compound	symmetry	functional	remark	E_form [eV per atom]	experimental value
beta-quartz GeO2	-	WC	doubtful: it includes the strain energy of another functional's geometry	-1.5	GeO2 (phase not stated): formation enthalpy = -580 kJ/mol (298 K)
V4Fe4BiAs3	P-43m	r²SCAN	-	-0.2	-
tetragonal K2MgCl4	I4/mmm	SevenNet-0 (machine-learned potential)	-	-2.0	-
monoclinic HfWO4	Pc	SCAN	doubtful: it includes the strain energy of another functional's geometry	-2.8	-
monoclinic Zn4SnGe3O12	Cm	GGA-PBE	-	-1.5	-
monoclinic InScGa2Al2N6	Cm	r²SCAN	doubtful: it includes the strain energy of another functional's geometry	-1.0	-
cubic Zn4SeS3	P-43m	GGA-PBE	-	-0.8	-
SnGeSi6C8	Cm	PBE+rVV10L	doubtful: it includes the strain energy of another functional's geometry	0.0	-
monoclinic SnSi3S8	C2	revPBE	-	-0.5	-
monoclinic K8SnPbI12	P2/m	PET-OMat-S+D3(BJ) (machine-learned potential)	-	-1.5	-
SnGeSi8C10	P1	r²SCAN	doubtful: it includes the strain energy of another functional's geometry	-0.1	-
triclinic Mg4SnSiGe2O12	P1	PBEsol+D3(BJ)	doubtful: it includes the strain energy of another functional's geometry	-2.2	-
monoclinic In2AlGaN4	Pm	SevenNet-0 (machine-learned potential)	-	-0.4	-
rhombohedral Li9PN2	R-3m	GGA-PBEsol	-	-0.4	-
rhombohedral Hf2Zr2WC5	R-3m	PET-OMat-S (machine-learned potential)	-	-0.8	-
trigonal ScGe2SbTe5	P3m1	r²SCAN	doubtful: it includes the strain energy of another functional's geometry	-0.4	-
trigonal Si3GeSn2	P3m1	GGA-PBEsol	-	0.1	-
monoclinic CdZnMoWO8	P2	DFT-LDA	-	-2.3	-
LaScAs2O8	I-4m2	GGA-PBE	-	-2.2	-
Bi4S3Te3	C2/m	r²SCAN+rVV10	doubtful: it includes the strain energy of another functional's geometry	-0.3	-
WS2	P63/mmc	rev-vdW-DF2	doubtful: it includes the strain energy of another functional's geometry	-1.0	formation enthalpy = -62 kcal/mol (298 K)
Ti2TaNbSi2Ge2	Pmm2	BLYP	doubtful: it includes the strain energy of another functional's geometry	-0.2	-
TeSe3	P3121	r²SCAN+D3(BJ)-ATM	doubtful: it relaxed to a cell whose proportions differ from the given one's by over 8%	0.0	-
monoclinic SnGe2Si5	Cm	DFT-LDA	doubtful: it includes the strain energy of another functional's geometry	0.1	-
monoclinic Hf5CP3N	Cm	GGA-PBE	-	-1.2	-
monoclinic Al2GaB3P6	Cm	r²SCAN	doubtful: it includes the strain energy of another functional's geometry	-0.3	-
cubic ScTi3N4	Pm-3m	DFT-LDA	-	-2.2	-
Ca3Ag3SbP2	P-62m	r²SCAN	-	-0.8	-
monoclinic PbSn2O3	P21/m	DFT-LDA	doubtful: it includes the strain energy of another functional's geometry	-1.5	-
L12 FeCu3	-	PET-OMat-S (machine-learned potential)	not the ground state	0.2	-
tetragonal NaAlGe	P4/nmm	r²SCAN	-	-0.3	-
cubic Ta3Mo5	Im-3m	AM05	doubtful: it includes the strain energy of another functional's geometry	-0.2	-